Formula, Case, Method, Remark, "Initial-state Al 2p core-level binding-energy shift relative to the perfect crystal (single atom 2.9 Å from the defect center, lower value of the 2 inequivalent sites at that distance) [eV]", "Mean Al 2p BE shift vs. defect-free bulk in the initial-state approximation (2 atoms 2.9 Å from the defect centre, higher-valued of 2 groups at this distance) [eV]", "Initial-state Al 2p core-level shift (CLS) in binding energy vs. pristine bulk, mean over 2 atoms 3.1 Å from the defect centre [eV]", "Initial-state Al 2p BE shift vs. pristine bulk (one atom, 3.2 Å from defect center) [eV]", "Initial-state Al 2p core-level shift (CLS) in binding energy vs. pristine bulk, mean over 2 atoms 3.5 Å from the defect centre [eV]", "Initial-state Al 2p core-level shift (CLS) in binding energy vs. pristine bulk, mean over 2 atoms 3.7 Å from the defect centre [eV]"
AlN (aluminum nitride), "(Be(Al)–V(N)) defect complex, net charge +2 e", DFT-r2SCAN, "such values missed their lab check, which had only other elements", 0.95, 1.71, 0.64, 1.33, 0.57, 0.57